Compound, Space group, System, Method, Remark, Result
"process e⁻ + GaCl3(OH2) → GaCl2(OH2)⁻ + Cl (DEA, gas phase, product anion as loosely associated fragments)", -, -, B2GP-PLYP-D3(BJ)//ωB97X-D3(BJ), not checked against measurements, minimum energy thermochemically required for the reaction at 0 K 1.38 eV
"CH3CH(CH)O* on TiSi2(131) (C54 phase, Si/Ti termination, cell with a < b < c)", -, -, rev-vdW-DF2, -, closest C(ads)–Si(surf) contact 1.86 Å; closest C(ads)–Ti(surf) contact 2.16 Å; closest H(ads)–Ti(surf) contact 2.00 Å; closest O(ads)–Ti(surf) contact 1.84 Å; max. C-H bond length (adsorbate) 1.13 Å; longest C-C bond length in the adsorbate 1.54 Å
Si(nPr)Cl3 adsorbed on bare Co(0001), -, "coverage 1.19 per nm², reacted: split into SiC3H7Cl (on Co) and 2 × Cl (on Co), 2 Si-Cl bonds opened", rev-vdW-DF2, the same calculation in r2SCAN+rVV10 missed its lab check; other products may be lower, adsorption energy of the reacted state relative to the gas-phase molecule (negative if exothermic) -2.41 eV
reaction of [Ru(H2O)6]³⁺ with C2H3N4⁻ in water to give [Ru(C2H4N4)(OH)(H2O)4]²⁺ and H2O, -, "ligand, in any protonation state: 3-amino-1,2,4-triazole", ωB97M-V/SMD//B3LYP-D4 with 12 explicit outer waters, this method missed its lab check; the method's mean absolute error on like measurements is 1.8 log units, log10 of the complex formation constant at 25 °C 18.7; standard Gibbs free energy of reaction at 25 °C -106.5 kJ/mol
Au4 Ca1 Cd2, "I4/mmm, tetragonal", DFT-r2SCAN optimised crystal structure, PBEsol + Boltzmann transport with a constant mean free path, the same calculation in r2SCAN missed its lab check; a component's sign depends on the scattering that is assumed, low-field Hall coefficient R_0 for H ∥ a at T = 295 K -0.575 ×10⁻¹⁰ m³/C; low-field ordinary Hall coefficient R_H at 295 K for B ∥ c 1.43 ×10⁻¹⁰ m³/C; orientationally averaged weak-field ordinary Hall coefficient at 295 K 0.092 ×10⁻¹⁰ m³/C
SiH3(NiPr2) on clean Cu(111), -, "coverage 1.14 per nm², reacted: split into SiC6H16N (on Cu) and H (on Cu), 1 Si-H bond opened", vdW-DF2, the same calculation in r2SCAN+rVV10 missed its lab check; other products may be lower, adsorption energy of the reacted state relative to the gas-phase molecule (negative if exothermic) -0.18 eV
isolated system of one neutral titanium atom and one neutral molybdenum atom, -, "lowest state identified, atoms colliding head-on, vs. initial relative kinetic energy", scalar-relativistic ωB97M-V, not checked against measurements, r_min(E = 1 eV) 1.619 Å; r_min(E = 3 eV) 1.534 Å; r_min(E = 10 eV) 1.394 Å; r_min(E = 30 eV) 1.225 Å; r_min(E = 100 eV) 1.004 Å; r_min(E = 300 eV) 0.800 Å
Si vacancy near the interface of HfO2/SiO2 on Si0.75Ge0.25(001) strained to Si, -, "7.3 Å into the Si0.75Ge0.25 from interface 1, the upper (001) face of Si0.75Ge0.25 against SiO2, at a site bonded to 2 Ge + 2 Si, Fermi level at the VBM of Si0.75Ge0.25, against Si", r²SCAN, one site in one model; a charge may be bound only by the small cell; an unsure charge correction; not checked against measurements, ΔH_f (q = -4) 2.49 eV
SiGe (F-43m) with Tl replacing 3.12% of the Si atoms (7.3×10²⁰ cm⁻³), -, "non-SOC calculation, ordered alloy host at its undoped r2SCAN lattice constants, periodic neutral impurity array", TASK on r2SCAN geometries, the same calculation in HSE06 missed its lab check, optical mass m_opt of the pristine host in the rigid-band approximation (RBA) at equivalent hole doping 0.293 mₑ; unscreened plasma energy of the undoped host in the rigid-band approximation at the same hole concentration 1.86 eV
α-quartz SiO2(0001) slab with a geminal hydroxyl coverage of 9.7 OH/nm², -, "ordered monolayer of the aminosilane C8H21NSi (O-H* + R-SiMe2(NMe2) → O-SiMe2R* + HNMe2, R = butyl), molecules packed at 3.25 per nm², 2 to a cell", rev-vdW-DF2, this kind of calculation missed its lab check; such tilts were far too large, avg. tail tilt vs. surface normal 22.5 degrees
r-TiO2 (rutile phase), -, "(100) film at -0.5% biaxial strain, space group Pnnm, the ideal rutile cell's axes", GGA-PBEsol, the same calculation in PBEsol on the r2SCAN+rVV10 structure missed its lab check; its symmetry isn't settled, electronic dielectric constant along a 7.35; high-frequency relative permittivity ε_∞ in the b direction 7.28; high-frequency dielectric constant along c 8.83
gas-phase dissociative ionization e⁻ + AlH3(PMe3) → AlH3⁺ + PMe3 + 2 e⁻, -, -, B2GP-PLYP-D3(BJ)//ωB97X-D3(BJ), not checked against measurements, minimum energy thermochemically required for the reaction at 0 K 11.45 eV
amorphous In-Ga-Zn oxide (In:Ga:Zn = 1:2:1), -, "Zn atom (bonded to 5 O; 3.24 Å from the defect) at interstitial H (charge -1; as H on metal; nearest metals Zn at 1.8 Å, In at 1.9 Å, Zn at 2.8 Å, Ga at 3.0 Å and Zn at 3.2 Å)", HSE06 on r2SCAN geometries, such values missed their lab check; a learned potential made the glass; usually not the lowest form at this charge; includes a lasting rearrangement of the glass, ⁶⁷Zn quadrupole coupling C_Q (eQV_zz/h) 19.0 MHz
amorphous In-Ga-Zn oxide (In:Ga:Zn = 1:1:2), -, "Ga atom (neighbours O at 1.93, 1.95, 1.98, 1.98 and 1.99 Å; nearest metal Zn at 2.81 Å), defect-free, quenched sample 6", HSE06 ΔSCF on r2SCAN geometries, not checked against measurements; a learned potential made the glass, Ga 2p XPS binding energy shift vs. the mean over Ga atoms in the defect-free film 0.09 eV
gaseous IrH(SiHCl2)(MeCp), -, -, ωB97X-D3(BJ), -, dipole moment μ 3.20 D
In1 Pt1 Y1, "P-62m, hexagonal", DFT-r2SCAN optimised crystal structure, PBEsol + Boltzmann transport with a constant relaxation time, the same calculation in r2SCAN missed its lab check on Hall coefficients for a constant mean free path; so anisotropic that a polycrystal's value can lie far from the mean, low-field Hall coefficient R_0 for H ∥ a at T = 295 K 2.61 ×10⁻¹⁰ m³/C; low-field ordinary Hall coefficient R_H at 295 K for B ∥ c 16.8 ×10⁻¹⁰ m³/C; orientationally averaged weak-field ordinary Hall coefficient at 295 K 7.34 ×10⁻¹⁰ m³/C
heavily doped InGaZnO4 (R3m) in which 3.1×10²¹ boron atoms per cm³ replace 25% of the indium atoms, -, "periodically doped crystal, Ga and Zn segregated by layer, neutral dopants in a C_s configuration, cell held at the pristine r2SCAN size and shape, no spin-orbit interaction", HSE06 on r2SCAN geometries, not checked against measurements, theoretical bandgap of the undoped material 2.996 eV
gas-phase oxidative addition Rh(EtCp) + SiH2Cl2 → Rh(SiH2Cl)(EtCp)Cl, -, -, ωB97X-D3(BJ), -, "Rh partial charge in the first reactant (Hirshfeld scheme) 0.23 e; Si–Cl bond length (reacting bond, second reactant) 2.04 Å; Mayer bond order of the second reactant's reacting silicon–chlorine bond 1.18; Hirshfeld charge of the silicon atom in the second reactant 0.35 e"
gas-phase reaction ReCp(CO)2(py) → ReCp(CO)(py) + CO, -, py: pyridine, a collision-limit estimate on ωB97M(2)//PBE0-D3(BJ), not checked against measurements; a ground state's spin is unsure, "maximum possible log10 k∞ at 200 °C, k∞ in s⁻¹ -12.1; maximum possible log10 k∞ at 300 °C, k∞ in s⁻¹ -6.8; maximum possible log10 k∞ at 400 °C, k∞ in s⁻¹ -3.1"
low-density amorphous InGaZnO4 (5.24 g/cm³), -, "O atom (bonded to 1 In and 2 Ga at 1.84 to 2.10 Å), melt-quench model no. 5, without defects", r²SCAN, such values missed their lab check; a learned potential made the glass, ¹⁷O quadrupolar coupling constant C_Q 5.38 MHz; EFG asymmetry parameter η 0.08
gaseous SiF4(NMe3), -, name: tetrafluoro(trimethylamine)silicon, r2SCAN-D4//ωB97X-D3(BJ), not checked against measurements; the ion is at best metastable, vertical detachment energy (VDE) of the anion as a loosely bound fragment complex 1.61 eV
Si(OH)3–C2H5 in an aqueous environment, -, before reaction begins at the bond denoted by the dash, ωB97M-V/SMD//B3LYP-D4, -, Wiberg index of the scissile Si–C bond to the leaving group 0.78; central Si atomic charge (IAO) 1.85 e; IAO atomic charge on the departing C atom -0.76 e; HOMO energy -10.550 eV; E(LUMO) (may correspond to a diffuse state) 0.738 eV
amorphous InGaZnO_x (In/Ga/Zn molar ratio 2/1/1), -, "O atom (neighbours Ga at 1.83 Å (which has 4 O), Ga at 1.92 Å (4 O), Zn at 2.02 Å (4 O), Zn at 2.03 Å (4 O); 2.63 Å from the defect) at an O vacancy holding two H (charge 0; as two H on metals; the missing O was bonded to 2 Ga and 1 Zn; nearest metals Ga at 1.9 Å, Zn at 1.9 Å, Ga at 2.2 Å, Ga at 2.8 Å and In at 3.6 Å)", r2SCAN ΔSCF, not checked against measurements; a learned potential made the glass; includes a lasting rearrangement of the glass, O 1s XPS binding energy shift vs. the mean over O atoms in the defect-free film 0.18 eV
sinoite (Si2N2O), -, "fluorine–vacancy defect pair (F_O–V_N), charge -1, spin 1/2, about C1 symmetry, nucleus: Si with 1 O at 1.64 Å, 2 N at 1.74 to 1.76 Å and 1 Si at 2.52 Å, 3.6 Å from the atom with the most spin", DD-PBE0 on HSE06 geometries, the isotropic part lacks core polarization, A_iso(²⁹Si) -252 MHz; ²⁹Si dipolar hyperfine coupling T (A∥ = a_iso + 2T) -11.2 MHz